hybrid DFT (HSE06) predicts that a (110)-oriented orthorhombic Sr₄RhTaO₈ surface (Cmmm) (half a layer of Rh termination above Sr, from the bulk band edges) has a CBM depth below vacuum of 0.31 eV. r2SCAN+U predicts that a (010)-oriented triclinic CaVO₃ surface (P1̄) (O termination above VO, from the bulk band edges) has a CBM depth below vacuum of 4.90 eV. DFT (r2SCAN) gives a (112̄0)-oriented hexagonal Sm₃MnGaS₇ surface (P6₃) (Sm termination above SmS₂, from the bulk band edges) (remark: 4f levels left out) a CBM depth below vacuum of 2.20 eV. hybrid DFT (HSE06) predicts that a (213̄)-oriented triclinic Gd₄Zr₃O₁₂ surface (P1) (Gd₄Zr₃O₉ termination above 3 O, from the bulk band edges) has a CBM depth below vacuum of 0.84 eV. hybrid DFT (HSE06) predicts that a (010)-oriented orthorhombic HgGeSe surface (Pmn2₁) (Hg termination above Ge, from the bulk band edges) has a CBM depth below vacuum of 4.10 eV. DFT (r2SCAN) gives a (110)-oriented monoclinic BeGeAsP surface (Cc) (half a layer of As termination above Be, from the bulk band edges) a CBM depth below vacuum of 3.92 eV. hybrid DFT (HSE06) gives the (100) surface of åkermanite (Ca₂MgSi₂O₇) (O termination above Ca, from the bulk band edges) a CBM depth below vacuum of 2.20 eV. hybrid DFT (HSE06) predicts that a (011)-oriented orthorhombic RuSbAs surface (Pmn2₁) (half a layer of Sb termination above Sb and Ru, from the bulk band edges) has a CBM depth below vacuum of 4.36 eV.